Calculated properties

r2SCAN with spin–orbit coupling + Boltzmann transport with a constant mean free path gives Ti3AuH3 (No. 223) (r2SCAN structure) (remark: the same calculation in r2SCAN missed its lab check) a Hall carrier density at 295 K from the absolute value of the average Hall coefficient of 1.53 ×10²² cm⁻³ and a Hall mobility per nm of mean free path at 295 K of 2.33 cm2/V·s. PBEsol on HSE06 geometries gives the Cu interstitial (Cu(i)) in m-HfO2 (charge +2, spin 1/2, about Ci symmetry, nucleus: Cu with 4 O at 1.90 to 1.91 Å and 2 Hf at 2.55 Å, part of the defect and with the most spin) (remark: not checked against measurements) a CQ(⁶³Cu) of 9.37 MHz. r2SCAN+rVV10//rev-vdW-DF2 gives the elementary step Si3H8* → SiH3SiH2SiH2* + H* on the Ru/Si-terminated (110) surface of RuSi in the CsCl structure type (remark: the same calculation in rev-vdW-DF2 missed its lab check; an adsorbate has partly split; the surface itself rearranges; it probably has a faster way to split) an activation barrier relative to the adsorbed reactant of 0.78 eV. HSE06 on r2SCAN geometries gives an In atom (bonded to 6 O; 3.93 Å from the defect) at an O vacancy holding one H (charge -1; as H on metal; the missing O was bonded to 2 In and 1 Ga; nearest metals Ga at 1.8 Å, In at 2.2 Å, In at 2.4 Å, Ga at 3.4 Å and Zn at 3.5 Å) in amorphous multicomponent oxide with In, Ga and Zn cations in a mole ratio of 3:1:2 (remark: such values missed their lab check, which had only other elements; a learned potential made the glass; it may ionize in a larger cell; metals trap two of the electrons, and in HSE06 such forms are almost never as stable as charge +1; the sign means little, as η is near 1) a QCC C_Q for In-115 of -272 MHz. r2SCAN+rVV10 predicts that benzaldehyde adsorbed on amorphous SiO2 with 4.1 Si-CH3 per nm² (coverage 0.69 per nm², intact) (remark: one small patch, and a learned potential made the glass; at best metastable, as a reacted form is lower in r2SCAN+rVV10) has a total Bader charge summed over the adsorbate atoms, net of nuclear charge of 0.02 e and a vacuum level shift upon adsorption of -0.14 eV. HSE06 on r2SCAN geometries gives an O atom (bonded to 3 In; to 4 In without the defect; 3.38 Å from the defect) at an O vacancy holding one H (charge -1; as H on metal; the missing O was bonded to 2 In and 2 Ga; nearest metals In at 2.0 Å, In at 2.3 Å, Ga at 2.3 Å, Ga at 2.3 Å and In at 2.9 Å) in amorphous multicomponent oxide with In, Ga and Zn cations in a mole ratio of 3:2:1 (remark: such values missed their lab check; a learned potential made the glass; it may ionize in a larger cell; metals trap two of the electrons, and in HSE06 such forms are almost never as stable as charge +1) an electric quadrupole coupling constant C_Q of the O-17 nucleus of 4.37 MHz. r2SCAN+rVV10 gives free-standing 2H-WS2 monolayer containing Ti_W beside V_S (remark: not checked against measurements) a pair binding energy (isolated defects minus complex) for neutral defects of 0.21 eV. harmonic transition-state theory on RPBE//rev-vdW-DF2 predicts that the reaction CH2C(CH2)NCHC* → CH2C(CH2)N* + CHC* on Ni-terminated δ-Ni2Si(100) (axes b < a < c) has a log10 of the reverse rate constant in s⁻¹ at 300 °C, per site at unit coverages of 1.5. ωB97X-D3(BJ) predicts that gaseous Nb(NMe2)4⁻ (singlet, anion of: tetrakis(dimethylamido)niobium) (remark: a ground state's spin is unsure; the ion is at best metastable) has a central atom–ligand distance d(Nb–N) of 2.035 Å, a smallest N–Nb–N bond angle of 99 degrees and a largest nitrogen–niobium–nitrogen bond angle of 133 degrees. HSE06//r2SCAN+rVV10 predicts that the removal of one surface atom as H2O(g) on initially bare rutile TiO2(110), after adsorbing 1.7 HF per nm² (1.15 nm² cell) (remark: not checked against measurements; a rebuilt layer, which a real surface needn't reach; an upper bound; sensitive to the slab's thickness) has a ΔE_removal at the most favorable site found, with any ligands drawn from the surface of 0.98 eV. ωB97M-V//ωB97X-D3(BJ) predicts that the gas-phase dissociative ionization e⁻ + Nb(NtBu)H3 → Nb(NtBu)H2⁺ (rearranged) + H + 2 e⁻ (remark: not checked against measurements; unsure, as CCSD(T) disagrees; a ground state's spin is unsure) has a thermochemical threshold at 0 K of 9.89 eV. ωB97M-V without VV10//ωB97X-D3(BJ) gives gaseous BClI2 (name: chlorodiiodoborane) a μ of 0.09 D. HSE06-D3//r2SCAN+rVV10 predicts that acetylacetone (enol) adsorbed on bare β-Ga2O3(010) (coverage 0.73 per nm², reacted: split into C5H7O2 (on Ga) and H (on O), 1 O-H bond opened) (remark: the surface is metastable, as it has a lower form; other products may be lower) has a reaction energy for chemisorption from the gas, with reaction at the surface (negative = exothermic) of -3.24 eV. ωB97M-V/SMD//B3LYP-D4 gives neutral Si–O bond hydrolysis in Si(OSiH3)3–OSiH3 (SiO2 cluster model) in water (3 further explicit waters, in pure water, associative path) (remark: this method missed its lab check) a contribution of the gas-phase electronic energy to Δ‡G at T = 25 °C of 26.9 kJ mol⁻¹, a continuum solvation contribution to the Gibbs energy of activation at 25 °C of -14.0 kJ mol⁻¹, a contribution of the zero-point energy change to the free energy of activation at 25 °C of 14.7 kJ mol⁻¹, a thermal contribution to the activation enthalpy (excluding zero-point energy) at 25 °C of -7.3 kJ mol⁻¹ and a −TΔ‡S (25 °C) of 68.6 kJ mol⁻¹. RPBE + defect scattering theory gives the C interstitial (C(i)) in NiSi (No. 62) (remark: not checked against measurements) an average residual resistivity per at.% over crystal directions, dilute limit of 26.8 μΩ cm per at.%. rev-vdW-DF2 predicts that the band of the O-H stretch of OH bonded to three Y (6 modes per cell) on hydroxylated bixbyite-type Y2O3(111) (3.1 bridging OH nm⁻²) (1.9 nm² cell) has a ⟨d⟩ of the stretching bonds of 0.971 Å.